Calculated properties

With MS-B86bl, we obtain for the point defect $\mathrm{O_{F}}$ in AgPtF$_{6}$ (P$\bar{3}$1c) (doped with 8.33% oxygen) an average DOS within approximately ±0.4 eV of the Fermi level of 0.596 states/eV per atom.
Calculations on the point defect $\mathrm{Y_{Pd}}$ in In$_{3}$Pd$_{2}$ (P$\bar{3}$m1) (doped with 5.56% yttrium) with vdW-DF3-opt2 yield an average DOS within approximately ±0.4 eV of the Fermi level of 0.347 states/eV per atom.
Calculations on the point defect $\mathrm{V_{Zr}}^{0}$ (site 4 of 4) in Ti$_{3}$Zr$_{5}$N$_{8}$ (Cmm2) (periodic cell with 32 atoms) with HSEsol yield an average DOS within approximately ±0.4 eV of the Fermi level of 0.271 states/eV per atom.
With BEEF-vdW, we obtain for the point defect $\mathrm{Hg_{Ga}}$ in GaCu$_{2}$Zr (Fm$\bar{3}$m) (sublattice concentration 1/8) an average DOS within approximately ±0.4 eV of the Fermi level of 0.310 states/eV per atom.
Calculations on the point defect $\mathrm{V_{C}}^{0}$ (next to 6 Sc) in Sc$_{3}$BC$_{3}$ (P4/mmm) (periodic cell with 28 atoms) with DFT-r2SCAN yield an average DOS within approximately ±0.4 eV of the Fermi level of 0.299 states/eV per atom.
With WC, we obtain for the point defect $\mathrm{Sc_{Nb}}$ in Cu3Au-type Ir$_{3}$Nb (sublattice concentration 1/8) an average DOS within approximately ±0.4 eV of the Fermi level of 0.508 states/eV per atom.
Calculations on As substituting for O (next to 1 Cu) in a sheet of Sn3CuO4 (12.5% As) with DFT-r2SCAN yield an average DOS within approximately ±0.4 eV of the Fermi level of 0.376 states/eV per atom.
Calculations on Al$_{4}$CuIrRu$_{2}$ (P4/mmm) with DFT-HSE06 yield an average DOS within approximately ±0.4 eV of the Fermi level of 0.203 states/eV per atom.
With DFT-r2SCAN, we obtain for Al$_{6}$CoRh$_{2}$Ru$_{3}$ (C2/m) (remark: doubtful: the average over energy may be far from the value at the Fermi level itself, and can even change the other way) an average DOS within approximately ±0.4 eV of the Fermi level of 0.371 states/eV per atom.
Calculations on the point defect $\mathrm{Cl_{Se}}$ (site 4 of 5) in ReMo$_{4}$S$_{5}$Se$_{5}$ (P1) (sublattice concentration 1/10) with r2SCAN+D3(BJ)-ATM (remark: doubtful: the cells may differ in a second way, such as a distortion that only some of them made, so their differences needn't come from the stated change) yield an average DOS within approximately ±0.4 eV of the Fermi level of 0.296 states/eV per atom, a spin polarization near the Fermi level of -0.43 %, a net spin magnetisation per cell of 1.149 μ_B and a largest atomic spin magnetic moment of 0.581 μ_B.
Calculations on the point defect $\mathrm{As_{Bi}}$ in Ti$_{4}$C$_{3}$Bi (P6$_{3}$/mmc) (doped with 12.5% arsenic) with r2SCAN+SOC yield an average DOS within approximately ±0.4 eV of the Fermi level of 0.449 states/eV per atom.
Calculations on Ga substituting for Fe in LaFeCN (P4/nmm) (1 in 8) with DFT-PBEsol yield an average DOS within approximately ±0.4 eV of the Fermi level of 0.457 states/eV per atom, a spin polarization near the Fermi level of -0.99 %, a net spin magnetisation per cell of 1.218 μ_B and a largest atomic spin magnetic moment of 0.442 μ_B.